{"compound": "low-density a-InGaZnO4 (ρ = 5.53 g/cm³)", "system": "O atom (neighbours Ga at 1.81 Å (which has 4 O), Ga at 1.88 Å (4 O), In at 2.18 Å (4 O); 3.3 Å from the defect) at an O vacancy holding one H (charge 0; as H on metal; the missing O was bonded to 2 In and 1 Zn; nearest metals In at 1.9 Å, In at 2.3 Å, Zn at 2.4 Å, In at 3.2 Å and Zn at 3.3 Å)", "method": "LAK on r²SCAN geometries", "remark": "a learned potential made the glass; this form is never the stable one in HSE06", "spin-up minus spin-down s-electron count in the atomic PAW sphere [electrons]": 0.006, "p-electron spin moment of the atom within its PAW sphere [electrons]": 0.036}
{"compound": "amorphous Ga-Zn oxide (Ga:Zn = 5:1)", "system": "Ga atom (neighbours O at 1.89, 1.91, 1.94, 2.00 and 2.04 Å; nearest metal Zn at 2.99 Å; 4.45 Å from the defect) at an O vacancy (charge +1; the missing O was bonded to 2 Ga and 1 Zn; nearest metals Ga at 1.6 Å, Zn at 2.0 Å, Ga at 2.5 Å, Ga at 2.8 Å and Ga at 3.2 Å)", "method": "DFT-r2SCAN", "remark": "a learned potential made the glass; this form is never the stable one in HSE06", "spin-up minus spin-down s-electron count in the atomic PAW sphere [electrons]": 0.006, "p-electron spin moment of the atom within its PAW sphere [electrons]": 0.003, "spin-up minus spin-down d occupation in the atom's PAW sphere [electrons]": 0.001}
{"compound": "amorphous In-Ga-Zn oxide (In:Ga:Zn = 1:3:2)", "system": "O atom (neighbours Ga at 1.85 Å (which has 4 O), Zn at 1.89 Å (4 O), In at 2.16 Å (4 O); 2.81 Å from the defect) at an O vacancy (charge +1; the missing O was bonded to 2 In and 2 Zn; nearest metals In at 2.0 Å, Zn at 2.1 Å, Zn at 2.3 Å, In at 2.8 Å and Zn at 3.2 Å)", "method": "HSE06 on r²SCAN geometries", "remark": "a learned potential made the glass; this form is never the stable one in HSE06", "spin-up minus spin-down s-electron count in the atomic PAW sphere [electrons]": 0.013, "p-electron spin moment of the atom within its PAW sphere [electrons]": 0.057}
{"compound": "amorphous GaZnO_x (Ga/Zn = 1/1)", "system": "Ga atom (neighbours O at 1.83, 1.85, 1.89 and 1.92 Å; nearest metal Zn at 2.93 Å; 4.14 Å from the defect) at an O vacancy (charge +1; the missing O was bonded to 1 Ga and 2 Zn; nearest metals Zn at 1.7 Å, Ga at 1.9 Å, Zn at 2.1 Å, Ga at 3.1 Å and Ga at 3.4 Å)", "method": "DFT-r2SCAN", "remark": "a learned potential made the glass; this form is never the stable one in HSE06", "spin-up minus spin-down s-electron count in the atomic PAW sphere [electrons]": 0.003, "p-electron spin moment of the atom within its PAW sphere [electrons]": 0.003, "spin-up minus spin-down d occupation in the atom's PAW sphere [electrons]": 0.001}
{"compound": "amorphous multicomponent oxide with In, Ga and Zn cations in a mole ratio of 1:3:6", "system": "Zn atom (neighbours O at 1.90, 1.95, 2.05 and 2.07 Å; nearest metal Zn at 2.83 Å; 4.55 Å from the defect) at an O vacancy (charge +1; the missing O was bonded to 1 In, 2 Ga and 1 Zn; nearest metals Ga at 1.7 Å, Zn at 2.2 Å, In at 2.6 Å, Ga at 2.8 Å and Ga at 3.1 Å)", "method": "DFT-r2SCAN", "remark": "a learned potential made the glass; this form is never the stable one in HSE06", "spin-up minus spin-down s-electron count in the atomic PAW sphere [electrons]": 0.004, "p-electron spin moment of the atom within its PAW sphere [electrons]": 0.002, "spin-up minus spin-down d occupation in the atom's PAW sphere [electrons]": 0.001}
{"compound": "Ga2O3 in the amorphous phase", "system": "H atom (neighbours Ga at 1.59 Å (which has 4 O), Ga at 2.12 Å (4 O), Ga at 2.14 Å (5 O); nearest O at 2.49 and 2.56 Å) at an O vacancy holding one H (charge 0; as H on metal; the missing O was bonded to 3 Ga; nearest metals Ga at 1.7 Å, Ga at 1.9 Å, Ga at 2.1 Å, Ga at 2.8 Å and Ga at 3.1 Å)", "method": "DFT-r2SCAN", "remark": "a learned potential made the glass; this form is never the stable one in HSE06", "spin-up minus spin-down s-electron count in the atomic PAW sphere [electrons]": 0.012}
{"compound": "amorphous In-Zn oxide (In:Zn = 1:1)", "system": "O atom (neighbours Zn at 2.06 Å (which has 4 O), Zn at 2.15 Å (5 O), In at 2.18 Å (6 O), In at 2.28 Å (5 O); 2.84 Å from the defect) at an O vacancy (charge +1; the missing O was bonded to 2 In and 1 Zn; nearest metals In at 1.9 Å, In at 2.0 Å, Zn at 2.1 Å, Zn at 3.4 Å and Zn at 3.4 Å)", "method": "DFT-r2SCAN", "remark": "a learned potential made the glass; it may ionize in a larger cell; this form is never the stable one in HSE06", "spin-up minus spin-down s-electron count in the atomic PAW sphere [electrons]": 0.008, "p-electron spin moment of the atom within its PAW sphere [electrons]": 0.065}
{"compound": "amorphous multicomponent oxide with In, Ga and Zn cations in a mole ratio of 2:3:1", "system": "O atom (neighbours Zn at 2.00 Å (which has 4 O), In at 2.19 Å (6 O), In at 2.23 Å (4 O), In at 2.25 Å (6 O); 3.45 Å from the defect) at an O vacancy (charge +1; the missing O was bonded to 1 In, 1 Ga and 1 Zn; nearest metals In at 1.9 Å, Zn at 2.3 Å, Ga at 2.6 Å, In at 3.0 Å and In at 3.2 Å)", "method": "HSE06 on r²SCAN geometries", "remark": "a learned potential made the glass; this form is never the stable one in HSE06", "spin-up minus spin-down s-electron count in the atomic PAW sphere [electrons]": 0.006, "p-electron spin moment of the atom within its PAW sphere [electrons]": 0.040}
{"compound": "amorphous multicomponent oxide with In, Ga and Zn cations in a mole ratio of 1:4:1", "system": "O atom (neighbours Ga at 1.82 Å (which has 4 O), Ga at 1.89 Å (4 O), In at 2.31 Å (4 O); 2.71 Å from the defect) at an O vacancy (charge +1; the missing O was bonded to 1 In and 2 Ga; nearest metals In at 1.2 Å, Ga at 2.6 Å, Ga at 3.1 Å, Ga at 3.3 Å and Zn at 3.4 Å)", "method": "LAK on r²SCAN geometries", "remark": "a learned potential made the glass; this form is never the stable one in HSE06", "spin-up minus spin-down s-electron count in the atomic PAW sphere [electrons]": 0.011, "p-electron spin moment of the atom within its PAW sphere [electrons]": 0.061}
{"compound": "amorphous multicomponent oxide with In, Ga and Zn cations in a mole ratio of 1:2:1", "system": "In atom (neighbours O at 2.07, 2.08, 2.12, 2.14 and 2.18 Å; nearest metal Zn at 2.87 Å; 5.19 Å from the defect) at an O vacancy holding one H (charge 0; as H on metal; the missing O was bonded to 1 In and 2 Ga; nearest metals Ga at 1.9 Å, In at 2.6 Å, Ga at 2.7 Å, In at 3.0 Å and In at 3.6 Å)", "method": "LAK on r²SCAN geometries", "remark": "a learned potential made the glass; this form is never the stable one in HSE06", "spin-up minus spin-down s-electron count in the atomic PAW sphere [electrons]": 0.000, "p-electron spin moment of the atom within its PAW sphere [electrons]": 0.001, "spin-up minus spin-down d occupation in the atom's PAW sphere [electrons]": 0.003}
{"compound": "amorphous In-Ga-Zn oxide (In:Ga:Zn = 3:2:1)", "system": "O atom (neighbours Ga at 2.04 Å (which has 5 O), In at 2.06 Å (6 O), In at 2.15 Å (6 O), In at 2.27 Å (5 O); 2.95 Å from the defect) at an O vacancy (charge +1; the missing O was bonded to 2 In and 2 Ga; nearest metals In at 2.1 Å, Ga at 2.3 Å, In at 2.3 Å, Ga at 2.4 Å and In at 3.0 Å)", "method": "DFT-r2SCAN", "remark": "a learned potential made the glass; it may ionize in a larger cell; this form is never the stable one in HSE06", "spin-up minus spin-down s-electron count in the atomic PAW sphere [electrons]": 0.006, "p-electron spin moment of the atom within its PAW sphere [electrons]": 0.025}
{"compound": "amorphous Ga-Zn oxide (Ga:Zn = 2:1)", "system": "Ga atom (neighbours O at 1.86, 1.89, 1.95, 1.95 and 1.99 Å; nearest metal Ga at 2.81 Å; 4.81 Å from the defect) at an O vacancy (charge +1; the missing O was bonded to 2 Ga and 1 Zn; nearest metals Zn at 1.9 Å, Ga at 2.1 Å, Ga at 2.3 Å, Ga at 3.5 Å and Zn at 3.8 Å)", "method": "DFT-r2SCAN", "remark": "a learned potential made the glass; this form is never the stable one in HSE06", "spin-up minus spin-down s-electron count in the atomic PAW sphere [electrons]": 0.002, "p-electron spin moment of the atom within its PAW sphere [electrons]": 0.003, "spin-up minus spin-down d occupation in the atom's PAW sphere [electrons]": 0.001}